Computed values

Compound & Space group & System & Theory & Remark & Result \\
\hline
MgZr2In & P4/mmm & Sn substituting for In, 1 in 8 & GAM & doubtful: it includes the strain energy of another functional's geometry & substitution energy -0.54 eV \\
Ge2Te3 & - & sheet & MS-PBEl & - & density of states within about 0.4 eV of the Fermi level 0.450 states/eV per atom \\
La10Ge3As3 & P31m, No. 157 & neutral H(i) center, 48-atom cell & HISS & - & density of states within about 0.4 eV of the Fermi level 0.669 states/eV per atom \\
Fe7Co & Fmmm, No. 69 & - & DFT (r2SCAN) & doubtful: it relaxed to a cell whose proportions differ from the given one's by over 8% & density of states within about 0.4 eV of the Fermi level 0.625 states/eV per atom; spin polarisation near the Fermi level -52.79 %; largest spin moment on one atom 2.900 μB \\